{"compound": "WSiGe", "space_group": "P3212", "method": "DFT-PBEsol", "volume per atom [A^3/atom]": 14.1}
{"compound": "Fe2CoNi3", "space_group": "P2/m", "method": "DFT-PBEsol", "calculated E_gap [eV]": 0.00}
{"compound": "rock salt ZrN", "space_group": "Fm-3m", "system": "-1.5% biaxial strain in the (111) plane", "method": "DFT-PBEsol", "bulk resistivity at room temperature [μΩ·cm]": 10.8, "measured": "unstrained ZrN (rock-salt, Fm-3m): resistivity 13.6 μΩ cm (bulk, approximate)"}
{"compound": "FePd2Cu", "space_group": "P4/mmm", "system": "-0.75% uniaxial strain along [001]", "method": "DFT-PBEsol", "remark": "without LO-TO splitting", "highest phonon wavenumber at q = 0 (without LO–TO splitting) [cm⁻¹]": 258}
{"compound": "Sb2ScAlO6", "space_group": "R3m", "method": "DFT-r2SCAN", "remark": "without LO-TO splitting", "highest phonon wavenumber at q = 0 (without LO–TO splitting) [cm⁻¹]": 760}
{"compound": "alpha-GeTe", "space_group": "R3m", "system": "-2.4% biaxial strain in the (10-10) plane", "method": "DFT-PBEsol", "strain energy [meV per atom]": 4.750, "average in-plane stress (tensile positive) [GPa]": -1.597}
{"compound": "GaAl4As4Sb", "space_group": "Imm2", "method": "DFT-r2SCAN", "calculated minimum direct band gap [eV]": 1.481}
{"compound": "BiSeO", "space_group": "I4/mmm", "method": "DFT-r2SCAN", "volume per atom [A^3/atom]": 20.7}